{"compound": "α-Al₂O₃", "space_group": "No. 167", "system": "molybdenum in an interstitial position, net spin 2 μB at charge +2 and 1 μB at charge +1", "method": "DD-r2SCAN", "remark": "such values missed their lab check", "full width at half maximum of the emission band at 0 K for electron capture at charge +2 [eV]": 0.76, "full width at half maximum of the emission band at 0 K for hole capture at charge +1 [eV]": 0.76}
{"compound": "monoclinic HfO₂", "system": "lithium in an interstitial position next to titanium at the hafnium position, net spin 0 μB at charge +1 and 1 μB at charge 0", "method": "HSE", "remark": "such values missed their lab check", "full width at half maximum of the emission band at 0 K for electron capture at charge +1 [eV]": 0.56}
{"compound": "cubic diamond (C)", "system": "sulfur at a substitutional site, net spin 1 μB at charge +1 and 0 μB at charge 0", "method": "DD-r2SCAN", "remark": "such values missed their lab check", "full width at half maximum of the emission band at 0 K for hole capture at charge 0 [eV]": 0.38}
{"compound": "Si", "system": "nitrogen in an interstitial position next to bismuth at a substitutional site, net spin 0 μB at charge +2 and 1 μB at charge +1", "method": "HISS", "remark": "such values missed their lab check", "full width at half maximum of the emission band at 0 K for electron capture at charge +2 [eV]": 0.08}
{"compound": "OZn", "system": "platinum at the zinc position, net spin 1 μB at charge +1 and 0 μB at charge 0", "method": "DD-r2SCAN", "remark": "the spin is unsure; such values missed their lab check", "full width at half maximum of the emission band at 0 K for hole capture at charge 0 [eV]": 0.41}
{"compound": "HfO₄Zr", "space_group": "No. 7", "system": "nitrogen in an interstitial position, net spin 1 μB at charge 0 and 0 μB at charge -1", "method": "HSE", "remark": "one vibration describes it poorly; the host also self-traps holes; such values missed their lab check", "full width at half maximum of the emission band at 0 K for hole capture at charge -1 [eV]": 0.53}
{"compound": "AlN", "system": "nitrogen vacancy defect next to hafnium at the aluminum position, net spin 1 μB at charge +1 and 2 μB at charge 0", "method": "r²SCAN", "remark": "such values missed their lab check", "full width at half maximum of the emission band at 0 K for electron capture at charge +1 [eV]": 0.50, "full width at half maximum of the emission band at 0 K for hole capture at charge 0 [eV]": 0.47}
{"compound": "β-Si3N4", "space_group": "P63/m", "system": "Al on Si's site next to Si on N's site, on the N site with 3 Si neighbours at a mean 1.74 Å, net spin 0 μB at charge 0 and 1 μB at charge -1, in a metastable form at charge 0", "method": "HSE", "remark": "one charge is never the lowest (negative U); the pair isn't bound at some charges; such values missed their lab check", "full width at half maximum of the emission band at 0 K for electron capture at charge 0 [eV]": 0.62, "full width at half maximum of the emission band at 0 K for hole capture at charge -1 [eV]": 0.53}
{"compound": "wurtzite GaN", "space_group": "P63mc", "system": "Al on Ga's site next to a vacancy of Ga, net spin 3 μB at charge 0 and 2 μB at charge -1", "method": "r²SCAN", "remark": "the spin is unsure; such values missed their lab check", "full width at half maximum of the emission band at 0 K for electron capture at charge 0 [eV]": 0.31, "full width at half maximum of the emission band at 0 K for hole capture at charge -1 [eV]": 0.34}
{"compound": "zinc-blende GaP", "space_group": "F-43m", "system": "Os on Ga's site, net spin 0 μB at charge +1 and 1 μB at charge 0", "method": "HISS", "remark": "such values missed their lab check", "full width at half maximum of the emission band at 0 K for electron capture at charge +1 [eV]": 0.16, "full width at half maximum of the emission band at 0 K for hole capture at charge 0 [eV]": 0.16}
{"compound": "Ge", "system": "phosphorus at a substitutional site next to arsenic at a substitutional site, net spin 1 μB at charge +1 and 0 μB at charge 0, in a metastable form at charge 0", "method": "HSE", "remark": "the pair isn't bound at some charges; such values missed their lab check", "full width at half maximum of the emission band at 0 K for electron capture at charge +1 [eV]": 0.09, "full width at half maximum of the emission band at 0 K for hole capture at charge 0 [eV]": 0.12}
{"compound": "antiferrodistortive O₃SrTi", "system": "chromium at the titanium position, net spin 1 μB at charge +1 and 2 μB at charge 0", "method": "HSE", "remark": "depends on the cell's size; may include a distortion of the host itself; such values missed their lab check", "full width at half maximum of the emission band at 0 K for electron capture at charge +1 [eV]": 0.54}
{"compound": "rutile GeO₂", "system": "silver at the germanium position, net spin 1 μB at charge 0 and 2 μB at charge -1", "method": "HSE", "remark": "such values missed their lab check", "full width at half maximum of the emission band at 0 K for electron capture at charge 0 [eV]": 0.65}
{"compound": "rutile SnO2", "space_group": "P42/mnm", "system": "vanadium (V, which isn't a vacancy) on Sn's site, net spin 1 μB at charge 0 and 2 μB at charge -1", "method": "DD-r2SCAN", "remark": "such values missed their lab check", "full width at half maximum of the emission band at 0 K for hole capture at charge -1 [eV]": 0.60}
{"compound": "4H-CSi", "system": "phosphorus at the carbon position next to arsenic at the silicon position, on the hexagonal site of C and the quasi-cubic site of Si, net spin 1 μB at charge +1 and 0 μB at charge 0", "method": "r²SCAN", "remark": "one charge is never the lowest (negative U); the same atoms are lower as another defect; such values missed their lab check", "full width at half maximum of the emission band at 0 K for hole capture at charge 0 [eV]": 0.40}
{"compound": "hexagonal La₂O₃", "system": "vanadium at the lanthanum position, net spin 2 μB at charge 0 and 3 μB at charge -1", "method": "DD-r2SCAN", "remark": "one vibration describes it poorly; the host also self-traps holes; such values missed their lab check", "full width at half maximum of the emission band at 0 K for hole capture at charge -1 [eV]": 0.39}